Simulation summary

gas-phase dissociative ionization e⁻ + TiCl2(NEtMe) → TiCl(NEtMe)⁺ + Cl + 2 e⁻ by B2GP-PLYP-D3(BJ)//ωB97X-D3(BJ) (remark: not checked against measurements) → thermochemical threshold energy at 0 K 11.16 eV
the reaction CH3CNC* + O* → CH2CNC* + OH* on Ru(0001) by harmonic transition-state theory on RPBE//rev-vdW-DF2 → log10 of the forward rate constant in s⁻¹ (200 °C, per site at unit coverages) -2.0, log10 of the forward rate constant in s⁻¹ (300 °C, per site at unit coverages) 0.5, log10 of the forward rate constant in s⁻¹ (400 °C, per site at unit coverages) 2.3, log10 of the backward rate constant in s⁻¹ (300 °C, per site at unit coverages) 5.3
α-quartz silicon(IV) oxide, Ptᵢ diffusion, path: the lowest for long-range travel along one line, charge 0 by HSE (remark: not checked against measurements) → migration barrier 0.44 eV
Ge-Ge scission by NH₂O⁻(aq) (Ge model cluster: GeH₂(GeH₃)-GeH₃), 3 further explicit waters, etchant at 1 mol/L, direct path with no adduct by LC-ωPBE-D3(BJ)/SMD//B3LYP-D4 (remark: this method missed its lab check; ωB97M-V's barriers for Ge and SiGe are far above those from measured etch rates) → Gibbs energy barrier at 25 °C (largest rise from the reactants or any minimum reached first) 127.8 kJ/mol, log10 of the Eyring rate per bond in s⁻¹ (25 °C, 1 mol/L of etchant) -9.6
gas-phase dissociative electron attachment e⁻ + Si(NMe2)(OMe) → Si(OMe)⁻ + NMe2 by r²SCAN-D4//ωB97X-D3(BJ) (remark: not checked against measurements) → thermochemical threshold energy at 0 K 3.09 eV
Si vacancy with added H near the interface of SiO2 on the polar faces of 4H-SiC, 3.2 Å into the 4H-SiC from interface 1, the Si face, (0001), of 4H-SiC against SiO2 by HSE (remark: one site in one model; a metastable level; the defect moves or rebonds away from this site; a broken-symmetry spin state; this method missed its lab check) → transition level above valence band of 4H-SiC (+1/0) 1.59 eV
a-Si₃N₄ surface bearing 4.3 NH₂ groups and 4.3 NH groups per nm², reaction MoF6 → MoF5* + F* (opening one of the surface's Si-N bonds), 1.16 nm² cell by r²SCAN+rVV10 (remark: one patch of a glass that a learned potential made; the slab has a lower form) → Bader charge of the reacting Si atom at the transition state 3.18 e, Bader charge of the reacting N atom at the transition state -1.76 e, Bader charge of the reacting Mo atom at the transition state 3.10 e, Bader charge of the reacting F atom at the transition state -0.70 e
Ru(EtCp)2 adsorbed on bare Rh(111), coverage 1.01 per nm², intact by vdW-DF2 (remark: partly dissociated, with a bond stretched by over 18%) → shortest bond from adsorbate Ru to surface Rh 2.62 Å
8-formula-unit SrTiO₃ perovskite supercell with 1 Zr substituted for Ti, stress-free, space group R3, pseudocubic axes a ≤ b ≤ c by PBEsol on r²SCAN+rVV10 geometries (remark: not checked against measurements) → mean Born effective charge of Sr along a 2.54 e, mean Born effective charge of Sr along b 2.54 e, mean Born effective charge of Sr along c 2.54 e, mean Born effective charge of Ti along a 6.64 e, mean Born effective charge of Ti along b 6.64 e, mean Born effective charge of Ti along c 6.64 e
nitrogen vacancy (V_N) in the vicinity of the Si₂N₂O/Si(001) interface, 0.4 Å into the amorphous Si2N2O from interface 1, total charge +1, reaction: among the atoms of the N vacancy + H2, a step that breaks Si-Si and H-H and forms Si-H, Si-H and Si-H by HISS (remark: one path at one site in one model; a more direct path may be much lower; the H2 is bound to the site; not checked against measurements) → forward barrier 0.07 eV, reverse barrier 2.09 eV
amorphous GaZnO_x (Ga/Zn = 2/1), O atom (bonded to 2 Ga and 2 Zn; 3.82 Å from the defect) at interstitial H (charge -1; as a hydroxyl; nearest metals Ga at 2.4 Å, Ga at 2.4 Å, Ga at 2.5 Å, Ga at 2.5 Å and Ga at 2.6 Å) by r²SCAN (remark: not checked against measurements; a learned potential made the glass; metals trap two of the electrons, and in HSE06 such forms are almost never as stable as charge +1; without the cell's charged background, about 0.2 eV higher per unit of positive charge; with the core hole its sign may differ) → initial-state O 1s binding-energy shift (relative to its element's mean in the defect-free film) 0.79 eV, initial-state O 1s binding-energy shift (relative to the same atom without the defect) -0.14 eV
gas-phase dissociative ionization e⁻ + LaH(OMe)2 → La(OMe)2⁺ + H + 2 e⁻ by CCSD(T)//ωB97X-D3(BJ) (remark: not checked against measurements) → thermochemical threshold energy at 0 K 7.54 eV
amorphous oxide with a metal composition of In:Ga:Zn = 2:1:2, O atom (bonded to 1 In, 1 Ga and 2 Zn; 3.57 Å from the defect) at interstitial H (charge +1; as a hydroxyl; nearest metals Ga at 2.4 Å, In at 2.4 Å, In at 2.7 Å, Zn at 2.8 Å and Zn at 3.0 Å) by LAK on r²SCAN geometries (remark: such values missed their lab check; a learned potential made the glass) → quadrupole coupling C_Q of ¹⁷O -1.46 MHz
a regular As-As bond near the interface of Al2O3 on As-terminated In0.5Ga0.5As(001), 1.2 Å into the In0.5Ga0.5As from interface 1, the upper As-terminated (001) face of In0.5Ga0.5As against Al2O3, total charge 0, reaction: among the atoms of As-As + HF, a step that breaks As-As, Al-O and F-H and forms As-As, As-H, Al-F and Al-F by HSE06 + transition-state theory with a kT/h prefactor (remark: one path at one site in one model; a more direct path may be much lower; an end point may not be fully relaxed; not checked against measurements) → log10 of the zero-point-corrected forward rate per second (at 125 °C) 9.7, log10 of the zero-point-corrected forward rate per second (at 400 °C) 11.2, log10 of the zero-point-corrected reverse rate per second (at 125 °C) -9.9, log10 of the zero-point-corrected reverse rate per second (at 400 °C) -0.3
Ni(PF₃)* → Ni* + PF₃* step on silicon-terminated NiSi₂(111) by rev-vdW-DF2 (remark: this method puts whole depositions too far uphill) → reaction energy (each species adsorbed separately) 1.06 eV
amorphous InZnO_x (In/Zn = 1/1), O atom (bonded to 3 In and 1 Zn; 2.82 Å from the defect) at an O vacancy holding one H (charge +1; as H on metal; the missing O was bonded to 3 In and 1 Zn; nearest metals Zn at 1.9 Å, In at 2.2 Å, In at 2.6 Å, In at 2.7 Å and Zn at 2.7 Å) by HSE06 on r²SCAN geometries (remark: such values missed their lab check; a learned potential made the glass; the sign means little, as η is near 1) → quadrupole coupling C_Q of ¹⁷O -3.56 MHz
hydroxylated monoclinic HfO₂(1̄11) surface (2.3 terminal OH/nm², 2.3 bridging OH/nm²), C atom (in C13H17Hf; bonded to H, 2 C and Hf; one of 8 alike) of the adsorbed product of the step O-H* + Hf(MeCp)2Me(OMe) → O-Hf(MeCp)2Me* + MeOH, coverage 0.76 per nm² by r²SCAN ΔSCF on r²SCAN+rVV10 geometries (remark: not checked against measurements; the product may have lower forms) → core-level C 1s binding-energy shift (relative to C bonded to H, 2 C and Hf in gaseous Hf(MeCp)2Me(OMe), 1.42, 1.42 and 2.50 Å from its heavy neighbours) -0.25 eV, initial-state part of the C 1s shift (relative to C bonded to H, 2 C and Hf in gaseous Hf(MeCp)2Me(OMe), 1.42, 1.42 and 2.50 Å from its heavy neighbours) 0.60 eV, final-state (screening) part of the C 1s shift (relative to C bonded to H, 2 C and Hf in gaseous Hf(MeCp)2Me(OMe), 1.42, 1.42 and 2.50 Å from its heavy neighbours) -0.85 eV
gaseous CH2CN, name: cyanomethyl radical by B2GP-PLYP-D3(BJ)//ωB97X-D3(BJ) → adiabatic ionization energy 10.19 eV, adiabatic electron affinity 1.52 eV
Ni + Rb system (two neutral atoms in free space), lowest electronic state found, classical scattering by the repulsive part of the potential, by centre-of-mass energy by scalar-relativistic PBE0 (remark: not checked against measurements) → momentum-transfer cross section (at 100 eV) 3.69 Å², momentum-transfer cross section (at 300 eV) 2.35 Å², momentum-transfer cross section (at 1000 eV) 1.34 Å², momentum-transfer cross section (at 3000 eV) 0.691 Å²
amorphous oxide with a metal composition of In:Ga:Zn = 5:1:6, Zn atom (bonded to 4 O; 3.81 Å from the defect) at an O vacancy (charge +2; the missing O was bonded to 4 In; nearest metals In at 1.7 Å, In at 2.1 Å, In at 2.3 Å, In at 2.5 Å and Zn at 3.2 Å) by r²SCAN (remark: not checked against measurements; a learned potential made the glass; includes a lasting rearrangement of the glass; without the cell's charged background, about 0.2 eV higher per unit of positive charge; with the core hole its sign may differ) → initial-state Zn 1s binding-energy shift (relative to its element's mean in the defect-free film) 0.08 eV, initial-state Zn 1s binding-energy shift (relative to the same atom without the defect) 0.11 eV
gaseous ReBr, name: rhenium monobromide by PBE0-D3(BJ)//ωB97X-D3(BJ) (remark: not checked against measurements) → anion vertical detachment energy 1.75 eV
zinc-blende InAs [F-43m], Si on In's site by r²SCAN+rVV10 with HSE06 band edges (remark: this method missed its lab check) → highest stable charge 1 e, lowest stable charge 0.00 e
uncovered Mo(110) surface, reaction F* + H* → HF (ligand's removal by adsorbed hydrogen; following HF → F* + H*), 1.12 nm² cell by RPBE//r²SCAN+rVV10 (remark: not checked against measurements) → reaction energy (to the separated products) 1.49 eV, reaction energy (to the adsorbed products, before desorption) 1.46 eV, desorption energy of the gaseous product 0.03 eV
dissociation of adsorbed SiH₂Cl₂ into SiHCl₂* and H* on Si-terminated TaSi₂(101̄2) by r²SCAN+rVV10//rev-vdW-DF2 (remark: the same calculation in rev-vdW-DF2 missed its lab check) → activation barrier from the adsorbed reactant 0.06 eV, energy of the transition state relative to the gas-phase reactant -0.85 eV
gas-phase reaction Al(tBu)3 → Al(tBu)2 + tBu by ωB97M-V//PBE0-D3(BJ) (remark: not checked against measurements) → bond dissociation enthalpy at 298 K 286.2 kJ/mol, Gibbs energy of reaction at 298 K and 1 bar 221 kJ/mol, Gibbs energy of reaction at 500 K and 1 bar 176 kJ/mol, Gibbs energy of reaction at 700 K and 1 bar 133 kJ/mol
As-substituted Si₃Ge (P-4m2, 2.08% of Ge atoms replaced, dopant density 2.5×10²⁰ cm⁻³), ordered alloy, periodic array of neutral dopants, at the undoped r2SCAN lattice, no spin-orbit coupling by r²SCAN (remark: not checked against measurements) → dopant scattering potential for electrons (rms matrix element times cell volume, between states 0.38 Å⁻¹ apart and 0.18 eV from the band edge) 75 eV Å³
Hf_Zn with added H near the a-Al₂O₃/a-InGaZn₄O₇ interface, 2.3 Å into the amorphous InGaZn4O7 from interface 1 by TASK (remark: one site in one model; a metastable level in HSE06; the same calculation in HSE06 missed its lab check) → transition level above valence band of amorphous InGaZn4O7 (+2/+1) 1.16 eV
Ge–Si oxidation reaction between HO₂⁻ and the GeH₂(SiH₃)–SiH₃ molecular cluster model of SiGe in aqueous solution, no further explicit waters, etchant at 1 mol/L, an alternative to the lowest path found, multistep oxidation by ωB97M-V/SMD//B3LYP-D4 (remark: this method missed its lab check; rough, as a constrained structure stands in for a saddle; with so few waters the separated reactants lie too high, so the etchant seems too reactive; ωB97M-V's barriers for Ge and SiGe are far above those from measured etch rates) → Gibbs energy barrier at 25 °C (largest rise from the reactants or any minimum reached first) 35.3 kJ/mol
amorphous oxide with a metal composition of In:Ga:Zn = 2:1:1, O atom (bonded to 1 In, 1 Ga and 2 Zn; 3.15 Å from the defect) at an O vacancy holding one H (charge -1; as H on metal; the missing O was bonded to 1 In, 1 Ga and 1 Zn; nearest metals Zn at 1.9 Å, In at 2.2 Å, Ga at 2.4 Å, Ga at 3.0 Å and Ga at 3.4 Å) by LAK on r²SCAN geometries (remark: such values missed their lab check; a learned potential made the glass; metals trap two of the electrons, and in HSE06 such forms are almost never as stable as charge +1; includes a lasting rearrangement of the glass) → quadrupole coupling C_Q of ¹⁷O -2.44 MHz
gaseous MnO2⁻, anion of: manganese dioxide by ωB97M-V//ωB97X-D3(BJ) → ground-state spin multiplicity 5
atomic B adsorbed on Pt(111) by rev-vdW-DF2 (remark: this method missed its lab check) → formation energy (against BH3(g) and H2(g)) -1.60 eV
monoclinic (P21/c) HfO2 with Ca on 3.12% of the cation sites and compensating vacancies on 1.56% of the O sites, clamped to the polar phase's (001) plane at -1% biaxial strain, in its own lowest orientation, one quasi-random Hf31CaO63 cell by r²SCAN+rVV10 → density 10.109 g/cm³, effective polar phonon frequency 354 cm-1